Computed values

Compound, Space group, Theory, Remark, Result
TiO₂(101) (I4₁/amd)/PuBr3-type DyCl₃(021) junction, -, r²SCAN+rVV10 with HSE06 band edges, 4f levels left out, valence band offset E_v(TiO₂) − E_v(DyCl₃) -0.305 eV; conduction band offset E_c(TiO₂) − E_c(DyCl₃) -1.50 eV
GaN/a-Si₀.₆Sr₀.₄O₁.₆ interface, -, r²SCAN, a learned potential made the glass, gate dielectric density 3.24 g/cc; ion-clamped dielectric constant of the insulator 2.51
rutile IrO₂(110) deposited on cubic NbC(100), -, r²SCAN+rVV10, -, separation work 2.47 J/m^2; minimum distance across the interface d_min 1.99 Å; CPD 2.30 eV
orthorhombic Cr₃C₂(001) on cubic ZnAl₂O₄(110), -, r²SCAN+rVV10 with HSE06 band edges, this method failed a lab check: a barrier's change between two metals on one substrate, φ_Bn 2.30 eV; φ_Bp 3.74 eV
Lu1 O3 Sc1, R3c, DD-RSH-CAM with spin-orbit coupling, -, "computed smallest vertical gap relative to the band gap E_g, both from DD-RSH-CAM 0.00 eV"
Fm-3m PbF2(111) on Fm-3m Cs2TeCl6(111), -, r²SCAN+rVV10, -, separation work 0.307 J/m^2; minimum distance across the interface d_min 2.81 Å; interfacial dipole shift 0.235 eV
monolayer PtTeS stacked on monolayer MoS₂, -, r²SCAN+rVV10 with HSE06 band edges, -, conduction band offset E_c(PtTeS) − E_c(MoS₂) -1.07 eV
two-layer GeP₂S₆ slab, -, r²SCAN+rVV10, -, normal stiffness K_n 56.4 GPa/nm; shear stiffness 12.5 GPa/nm; vertical separation Δz from the lower layer's top atom to the upper layer's bottom atom 3.21 Å
tetragonal CaO₂(001) deposited on tetragonal MgH₂(100), -, r²SCAN+rVV10, -, separation work 0.346 J/m^2; minimum distance across the interface d_min 2.15 Å; interfacial dipole shift -1.03 eV
"hexagonal Nb₅N₆(0001) deposited on cubic InSb(111)B, lattice match 2", -, r²SCAN+rVV10, -, minimum distance across the interface d_min 2.59 Å; interfacial dipole shift -0.460 eV
Fm-3m KCl(100) on Pm-3m Na3OCl(100), -, r²SCAN+rVV10 with HSE06 band edges, -, valence band offset E_v(KCl) − E_v(Na₃OCl) -2.49 eV; conduction band offset E_c(KCl) − E_c(Na₃OCl) 0.446 eV
"CdSeTe (Te fraction 0.6875)/In₀.₇₅Al₀.₂₅As₀.₇₅Sb₀.₂₅, coherently strained to (110)-oriented CdSe₀.₆₈₇₅Te₀.₃₁₂₅", -, HSE06 with spin–orbit coupling, -, valence band offset E_v(CdSe₀.₃₁₂₅Te₀.₆₈₇₅) − E_v(In₀.₇₅Al₀.₂₅As₀.₇₅Sb₀.₂₅) -0.368 eV; computed E_g(CdSe₀.₃₁₂₅Te₀.₆₈₇₅) 1.10 eV; computed E_g(In₀.₇₅Al₀.₂₅As₀.₇₅Sb₀.₂₅) 0.187 eV
Be1 Ge2 Hf6, P6̄2m, r²SCAN, -, mean atomic volume 18.9 Å^3/atom
Ni(001)/rock salt-structured ZrN(001) stack, -, r²SCAN+rVV10, -, ideal work of separation (W_sep) 3.28 J/m^2; W_ad (capped at 2γ_metal) 3.28 J/m^2; θ_c 82.7 deg; interfacial distance 2.17 Å
"tetragonal ZrO₂(100)/α-Cr₂O₃(011̄2) junction, lattice match 2", -, r²SCAN+rVV10 with HSE06 band edges, -, valence band offset E_v(ZrO₂) − E_v(Cr₂O₃) -0.789 eV; conduction band offset E_c(ZrO₂) − E_c(Cr₂O₃) 0.358 eV
orthorhombic Ca₂Ga₂O₅(010)/orthorhombic Gd₃GaO₆(110) junction, -, r²SCAN+rVV10 with HSE06 band edges, 4f levels left out, valence band offset E_v(Ca₂Ga₂O₅) − E_v(Gd₃GaO₆) 0.297 eV; conduction band offset E_c(Ca₂Ga₂O₅) − E_c(Gd₃GaO₆) -1.02 eV